Task: estimate the r²SCAN result for orthorhombic TaCoP in Pnma.
Answer: site moments (Ta) 0.05 μB and site moments (Co) 0.71 μB